DFT results

When a C atom (in C4H10Al; bonded to 3 H and C; one of 2 alike) of reacted AlEt3 (split into C4H10Al (on O) and C2H5 (on Si)) on am-SiO2 with a surface OH concentration of 4.1 per nm² (θ = 0.69 nm⁻²) is calculated with PBEsol ΔSCF on r²SCAN+rVV10 geometries (remark: not checked against measurements; one small patch, and a learned potential made the glass; the surface is metastable, as it has a lower form; other products may be lower), the core-level C 1s binding-energy shift (relative to C bonded to 3 H and C in gaseous AlEt3) is -0.48 eV.